DFT results

Crystal & Space group & experiment & Theory & Optical index n & Birefringence \\
\hline
ScCr2Nb3O12 & P2/c, #13 & - & PBEsol+U, of the electrons alone, at long wavelengths & 2.504 & 0.123 \\
Cd2SiO4 & R-3 & Cd2SiO4 (Fddd): size of the birefringence = 0.014 (at 589 nm) & r²SCAN0, of the electrons alone, at long wavelengths & 1.684 & 0.035 \\
Cu3Nb2O8 & P-1, #2 & - & HSE06, on the structure from r²SCAN+U, of the electrons alone, at long wavelengths & 2.182 & 0.245 \\
Ti9Sn4O26 & C2/m, #12 & - & B3LYP, of the electrons alone, at long wavelengths & 2.166 & 0.428 \\
NiTa2O6 (nickel tantalate) & P4_2/mnm, #136 & - & HSE06, on the structure from r²SCAN+U, of the electrons alone, at long wavelengths & 2.192 & 0.101 \\
Ra2BaNiO4 & P4/nmm, #129 & - & HSE06, on the structure from r²SCAN+U, of the electrons alone, at long wavelengths & 1.998 & 0.000 \\
BaHf2SnS6 & Pmn2_1, #31 & - & HSEsol, of the electrons alone, at long wavelengths & 2.781 & 0.197 \\
ordered Ge0.5Si0.5As & Pm, #6 & - & r²SCAN, of the electrons alone, at long wavelengths & 2.254 & 0.491 \\
SrCu2Sn2Te4 & Cm, #8 & - & r²SCAN, of the electrons alone, at long wavelengths & 4.382 & 0.484 \\
HfP2O7 & P-1 & - & r²SCAN, of the electrons alone, at long wavelengths & 1.657 & 0.004 \\
TiV2O7 & C2 & - & r²SCAN+U, of the electrons alone, at long wavelengths & 2.502 & 0.319 \\
BaLaScZrO6 & P21/m & - & LDA, of the electrons alone, at long wavelengths & 2.240 & 0.066 \\